DFT results

Within scalar-relativistic Hartree-Fock, the As–Hg pair (neutral atoms, isolated) (state: lowest found, energy reference: free atoms) (remark: not checked against measurements) is found to have an interaction energy (0.8 Å apart) of 575.6 eV, an interaction energy (0.9 Å apart) of 357.8 eV, an interaction energy (1 Å apart) of 224.7 eV, an interaction energy (1.1 Å apart) of 141.7 eV, an interaction energy (1.2 Å apart) of 90.41 eV and an interaction energy (1.3 Å apart) of 58.59 eV.
Within scalar-relativistic r²SCAN, the Cl–Rb pair (neutral atoms, isolated) (state: lowest found, energy reference: free atoms) (remark: not checked against measurements) is found to have an interaction energy (0.5 Å apart) of 1221.8 eV, an interaction energy (0.6 Å apart) of 694.4 eV, an interaction energy (0.7 Å apart) of 433.4 eV, an interaction energy (0.8 Å apart) of 285.5 eV, an interaction energy (0.9 Å apart) of 192.0 eV and an interaction energy (1 Å apart) of 129.0 eV.
Within scalar-relativistic Hartree-Fock, the Te–W pair (neutral atoms, isolated) (state: lowest found, energy reference: free atoms) (remark: not checked against measurements) is found to have an interaction energy (0.4 Å apart) of 8366.4 eV, an interaction energy (0.45 Å apart) of 5783.4 eV, an interaction energy (0.5 Å apart) of 4131.0 eV, an interaction energy (0.6 Å apart) of 2265.3 eV, an interaction energy (0.7 Å apart) of 1300.7 eV and an interaction energy (0.8 Å apart) of 771.3 eV.
Within scalar-relativistic Hartree-Fock, an isolated pair of neutral B and Co atoms (lowest electronic state found, relative to the separate atoms) (remark: not checked against measurements) is found to have an interaction energy (0.1 Å apart) of 9647.3 eV, an interaction energy (0.125 Å apart) of 6732.3 eV, an interaction energy (0.15 Å apart) of 4913.0 eV, an interaction energy (0.2 Å apart) of 2818.3 eV, an interaction energy (0.25 Å apart) of 1730.6 eV and an interaction energy (0.3 Å apart) of 1126.5 eV.
Within scalar-relativistic r²SCAN, the Ar–Xe pair (neutral atoms, isolated) (state: lowest found, energy reference: free atoms) (remark: this method missed its lab check on noble gases' repulsion below 80 eV) is found to have an interaction energy (0.6 Å apart) of 1006.7 eV, an interaction energy (0.7 Å apart) of 611.4 eV, an interaction energy (0.8 Å apart) of 398.1 eV, an interaction energy (0.9 Å apart) of 270.8 eV, an interaction energy (1 Å apart) of 189.5 eV and an interaction energy (1.1 Å apart) of 134.2 eV.
Within scalar-relativistic r²SCAN, the Pt–Bi pair (neutral atoms, isolated) (state: lowest found, energy reference: free atoms) (remark: not checked against measurements) is found to have an interaction energy (0.45 Å apart) of 8359.9 eV, an interaction energy (0.5 Å apart) of 5829.6 eV, an interaction energy (0.6 Å apart) of 3082.7 eV, an interaction energy (0.7 Å apart) of 1751.3 eV, an interaction energy (0.8 Å apart) of 1035.2 eV and an interaction energy (0.9 Å apart) of 633.1 eV.
the Fe–Zr pair (neutral atoms, isolated) (state: lowest found, energy reference: free atoms) was studied in scalar-relativistic LDA (remark: not checked against measurements), where its interaction energy (0.25 Å apart) equals 10567.2 eV, its interaction energy (0.3 Å apart) equals 6938.3 eV, its interaction energy (0.35 Å apart) equals 4607.4 eV, its interaction energy (0.4 Å apart) equals 3200.0 eV, its interaction energy (0.45 Å apart) equals 2293.0 eV and its interaction energy (0.5 Å apart) equals 1671.1 eV.
Within scalar-relativistic ωB97M-V, the In–Sb pair (neutral atoms, isolated) (state: lowest found, energy reference: free atoms) (remark: not checked against measurements) is found to have an interaction energy (2.4 Å apart) of -0.889 eV and an interaction energy (2.6 Å apart) of -1.332 eV.
Within scalar-relativistic PBE0, the V–Sb pair (neutral atoms, isolated) (state: lowest found, energy reference: free atoms) (remark: not checked against measurements) is found to have an interaction energy (0.6 Å apart) of 1059.8 eV, an interaction energy (0.7 Å apart) of 612.3 eV, an interaction energy (0.8 Å apart) of 379.3 eV, an interaction energy (0.9 Å apart) of 248.0 eV, an interaction energy (1 Å apart) of 165.9 eV and an interaction energy (1.1 Å apart) of 111.1 eV.
an isolated pair of neutral Ag and Hg atoms (lowest electronic state found, relative to the separate atoms) was studied in scalar-relativistic CCSD(T) (remark: not checked against measurements), where its interaction energy (0.9 Å apart) equals 489.2 eV, its interaction energy (1.1 Å apart) equals 203.8 eV, its interaction energy (1.2 Å apart) equals 134.2 eV, its interaction energy (1.3 Å apart) equals 89.19 eV, its interaction energy (1.4 Å apart) equals 59.26 eV and its interaction energy (1.5 Å apart) equals 38.65 eV.
the P–Os pair (neutral atoms, isolated) (state: lowest found, energy reference: free atoms) was studied in scalar-relativistic ωB97M-V (remark: not checked against measurements; lacks spin-orbit coupling, which matters here), where its interaction energy (0.9 Å apart) equals 195.3 eV, its interaction energy (1 Å apart) equals 120.5 eV, its interaction energy (1.1 Å apart) equals 74.12 eV, its interaction energy (1.2 Å apart) equals 45.43 eV, its interaction energy (1.3 Å apart) equals 27.18 eV and its interaction energy (1.4 Å apart) equals 15.00 eV.
Within scalar-relativistic CCSD(T), the N–Rb pair (neutral atoms, isolated) (state: lowest found, energy reference: free atoms) (remark: not checked against measurements) is found to have an interaction energy (0.45 Å apart) of 764.6 eV, an interaction energy (0.5 Å apart) of 568.5 eV, an interaction energy (0.6 Å apart) of 333.9 eV, an interaction energy (0.7 Å apart) of 203.1 eV, an interaction energy (0.8 Å apart) of 122.6 eV and an interaction energy (0.9 Å apart) of 73.15 eV.
Within scalar-relativistic MP2, the Be–Cu pair (neutral atoms, isolated) (state: lowest found, energy reference: free atoms) (remark: not checked against measurements) is found to have an interaction energy (0.1 Å apart) of 8267.2 eV, an interaction energy (0.125 Å apart) of 5765.7 eV, an interaction energy (0.15 Å apart) of 4201.8 eV, an interaction energy (0.2 Å apart) of 2403.3 eV, an interaction energy (0.25 Å apart) of 1472.9 eV and an interaction energy (0.3 Å apart) of 957.7 eV.
Within scalar-relativistic ωB97M-V, the P–Ar pair (neutral atoms, isolated) (state: lowest found, energy reference: free atoms) (remark: not checked against measurements) is found to have an interaction energy (2.8 Å apart) of 0.337 eV, an interaction energy (3 Å apart) of 0.166 eV, an interaction energy (3.25 Å apart) of 0.060 eV and an interaction energy (3.5 Å apart) of 0.016 eV.
Within scalar-relativistic Hartree-Fock, the Sc–Tl pair (neutral atoms, isolated) (state: lowest found, energy reference: free atoms) (remark: not checked against measurements) is found to have an interaction energy (0.7 Å apart) of 752.6 eV, an interaction energy (0.8 Å apart) of 453.1 eV and an interaction energy (0.9 Å apart) of 285.6 eV.
the Na–Pb pair (neutral atoms, isolated) (state: lowest found, energy reference: free atoms) was studied in scalar-relativistic MP2 (remark: not checked against measurements; lacks spin-orbit coupling, which matters here), where its interaction energy (0.9 Å apart) equals 187.3 eV, its interaction energy (1 Å apart) equals 120.9 eV, its interaction energy (1.1 Å apart) equals 77.76 eV, its interaction energy (1.2 Å apart) equals 50.64 eV, its interaction energy (1.3 Å apart) equals 33.52 eV and its interaction energy (1.4 Å apart) equals 22.54 eV.
Within scalar-relativistic ωB97M-V, the Ne–Mn pair (neutral atoms, isolated) (state: lowest found, energy reference: free atoms) (remark: not checked against measurements) is found to have an interaction energy (0.125 Å apart) of 12098.8 eV, an interaction energy (0.15 Å apart) of 8755.2 eV, an interaction energy (0.2 Å apart) of 4982.7 eV, an interaction energy (0.25 Å apart) of 3107.6 eV, an interaction energy (0.3 Å apart) of 2089.0 eV and an interaction energy (0.35 Å apart) of 1470.7 eV.
Within scalar-relativistic ωB97M-V, an isolated pair of neutral Ti and As atoms (lowest electronic state found, relative to the separate atoms) (remark: not checked against measurements) is found to have an interaction energy (0.25 Å apart) of 7868.6 eV, an interaction energy (0.3 Å apart) of 5114.4 eV, an interaction energy (0.35 Å apart) of 3520.3 eV, an interaction energy (0.4 Å apart) of 2508.6 eV, an interaction energy (0.45 Å apart) of 1751.7 eV and an interaction energy (0.5 Å apart) of 1248.5 eV.
the O–Sn pair (neutral atoms, isolated) (state: lowest found, energy reference: free atoms) was studied in scalar-relativistic MP2 (remark: not checked against measurements), where its interaction energy (1.1 Å apart) equals 37.21 eV, its interaction energy (1.2 Å apart) equals 19.59 eV, its interaction energy (1.3 Å apart) equals 8.414 eV, its interaction energy (1.4 Å apart) equals 1.561 eV, its interaction energy (1.5 Å apart) equals -2.477 eV and its interaction energy (1.6 Å apart) equals -4.717 eV.
Within scalar-relativistic r²SCAN, an isolated pair of neutral Mg and Se atoms (lowest electronic state found, relative to the separate atoms) (remark: not checked against measurements) is found to have an interaction energy (0.2 Å apart) of 7819.3 eV, an interaction energy (0.25 Å apart) of 4914.8 eV, an interaction energy (0.3 Å apart) of 3217.7 eV, an interaction energy (0.35 Å apart) of 2181.3 eV, an interaction energy (0.4 Å apart) of 1530.4 eV and an interaction energy (0.45 Å apart) of 1111.0 eV.
the Ga–Hg pair (neutral atoms, isolated) (state: lowest found, energy reference: free atoms) was studied in scalar-relativistic LDA (remark: not checked against measurements), where its interaction energy (0.35 Å apart) equals 8576.3 eV, its interaction energy (0.4 Å apart) equals 5880.0 eV, its interaction energy (0.45 Å apart) equals 4155.6 eV, its interaction energy (0.5 Å apart) equals 2978.6 eV, its interaction energy (0.6 Å apart) equals 1564.5 eV and its interaction energy (0.7 Å apart) equals 875.3 eV.
the Se–Pt pair (neutral atoms, isolated) (state: lowest found, energy reference: free atoms) was studied in scalar-relativistic Hartree-Fock (remark: not checked against measurements; lacks spin-orbit coupling, which matters here), where its interaction energy (1.1 Å apart) equals 134.3 eV, its interaction energy (1.2 Å apart) equals 83.28 eV, its interaction energy (1.3 Å apart) equals 51.54 eV, its interaction energy (1.4 Å apart) equals 31.53 eV, its interaction energy (1.5 Å apart) equals 18.80 eV and its interaction energy (1.6 Å apart) equals 10.69 eV.
Within scalar-relativistic ωB97M-V, the Cu–Hg pair (neutral atoms, isolated) (state: lowest found, energy reference: free atoms) (remark: not checked against measurements) is found to have an interaction energy (0.8 Å apart) of 482.2 eV, an interaction energy (0.9 Å apart) of 296.4 eV, an interaction energy (1 Å apart) of 187.4 eV, an interaction energy (1.1 Å apart) of 120.4 eV, an interaction energy (1.2 Å apart) of 77.83 eV and an interaction energy (1.3 Å apart) of 50.11 eV.
the Br–Hg pair (neutral atoms, isolated) (state: lowest found, energy reference: free atoms) was studied in scalar-relativistic PBE0 (remark: not checked against measurements), where its interaction energy (2.4 Å apart) equals -0.871 eV.
the Sc–In pair (neutral atoms, isolated) (state: lowest found, energy reference: free atoms) was studied in scalar-relativistic PBE0 (remark: not checked against measurements), where its interaction energy (2.2 Å apart) equals 0.842 eV, its interaction energy (2.4 Å apart) equals -0.351 eV and its interaction energy (2.6 Å apart) equals -0.907 eV.
the V–Ge pair (neutral atoms, isolated) (state: lowest found, energy reference: free atoms) was studied in scalar-relativistic CCSD(T) (remark: not checked against measurements; less sure, as one determinant describes the pair poorly), where its interaction energy (1.2 Å apart) equals 40.48 eV, its interaction energy (1.3 Å apart) equals 25.55 eV and its interaction energy (2.2 Å apart) equals -1.312 eV.
Within scalar-relativistic r²SCAN, the Sc–As pair (neutral atoms, isolated) (state: lowest found, energy reference: free atoms) (remark: not checked against measurements) is found to have an interaction energy (2 Å apart) of -1.916 eV and an interaction energy (2.2 Å apart) of -2.748 eV.
Within scalar-relativistic CCSD(T), the Ar–Ga pair (neutral atoms, isolated) (state: lowest found, energy reference: free atoms) (remark: not checked against measurements) is found to have an interaction energy (2.6 Å apart) of 0.331 eV, an interaction energy (2.8 Å apart) of 0.152 eV, an interaction energy (3 Å apart) of 0.057 eV and an interaction energy (3.25 Å apart) of 0.003 eV.
an isolated pair of neutral Mo and Pt atoms (lowest electronic state found, relative to the separate atoms) was studied in scalar-relativistic Hartree-Fock (remark: not checked against measurements), where its interaction energy (0.8 Å apart) equals 687.2 eV, its interaction energy (0.9 Å apart) equals 409.7 eV and its interaction energy (1 Å apart) equals 248.4 eV.
an isolated pair of neutral Ca and Hf atoms (lowest electronic state found, relative to the separate atoms) was studied in scalar-relativistic ωB97M-V (remark: not checked against measurements), where its interaction energy (0.7 Å apart) equals 602.6 eV, its interaction energy (0.8 Å apart) equals 362.4 eV and its interaction energy (0.9 Å apart) equals 224.2 eV.
Within scalar-relativistic PBE0, an isolated pair of neutral B and Ne atoms (lowest electronic state found, relative to the separate atoms) (remark: not checked against measurements) is found to have an interaction energy (0.05 Å apart) of 10371.4 eV, an interaction energy (0.07 Å apart) of 6649.6 eV, an interaction energy (0.1 Å apart) of 3993.0 eV, an interaction energy (0.125 Å apart) of 2815.5 eV, an interaction energy (0.15 Å apart) of 2070.1 eV and an interaction energy (0.2 Å apart) of 1223.0 eV.
Within scalar-relativistic Hartree-Fock, the Ge–As pair (neutral atoms, isolated) (state: lowest found, energy reference: free atoms) (remark: not checked against measurements) is found to have an interaction energy (0.6 Å apart) of 938.8 eV, an interaction energy (0.7 Å apart) of 548.8 eV, an interaction energy (0.8 Å apart) of 308.1 eV, an interaction energy (0.9 Å apart) of 181.1 eV, an interaction energy (1 Å apart) of 111.4 eV and an interaction energy (1.1 Å apart) of 70.87 eV.